DFT results

At the SCAN level, ordered Ga₄Sn₀.₅Ge₀.₅O₈ in P1̄, triclinic ((010)-plane biaxial strain: -2%) shows an electron effective mass m* of 0.28 mₑ. According to mBJ, ordered Sr₀.₅Ca₀.₅SnO₃ in P4/mmm, tetragonal (fixed SrPbSn₂O₆ cell) has an electron effective mass m* of 0.28 mₑ. According to SCAN, ordered Si₀.₅Ge₂.₅N₄ in Pm, monoclinic has an electron effective mass m* of 0.29 mₑ. According to PBEsol, corundum-type Rh₂O₃ ((0001) biaxial strain, ε_∥ = +3%, ε_⊥ = 0) has an electron effective mass m* of 2.08 mₑ. At the PBEsol level, ordered CuGa₀.₅Al₀.₅O₂ in P3̄m1, trigonal (uniaxially strained by +1% along [0001]) shows an electron effective mass m* of 0.53 mₑ. According to optB88-vdW, Cu₃In₂AlO₆ in C2/m, monoclinic has an electron effective mass m* of 0.45 mₑ. At the PBEsol level, LaYLu₂O₆ in P4/mmm, tetragonal shows an electron effective mass m* of 0.66 mₑ. According to PBE, Zr₃SiO₈ in P4/mmm, tetragonal has an electron effective mass m* of 0.31 mₑ. At the PBE level, ZnIn₂SnO₆ in R3̄, rhombohedral shows an electron effective mass m* of 0.17 mₑ. According to GLLB-SC, MgGeSe₂ in P3m1, trigonal has an electron effective mass m* of 0.14 mₑ. At the BLYP+U level, Li2TaSbO6 in P4/m shows an electron effective mass m* of 0.34 mₑ. At the PBE level, CHfSiO₆ in P1, triclinic ((100)-plane biaxial strain: +3%) (remark: doubtful) shows an electron effective mass m* of 2.18 mₑ. At the PBEsol level, ordered CuGaS₁.₅Se₀.₅ in C2, monoclinic shows an electron effective mass m* of 0.09 mₑ. At the PBE level, Na3WN3 in Cc (+1% biaxial strain in the (010) plane) shows an electron effective mass m* of 0.78 mₑ. At the r2SCAN level, an ultrathin sheet of Bi₂SeTe₂ (uniaxially strained in-plane by -2%, normal to a shortest lattice vector) shows an electron effective mass m* of 0.12 mₑ. According to r2SCAN, Sc2Al3B3N8 in Pm (remark: doubtful) has an electron effective mass m* of 1.45 mₑ.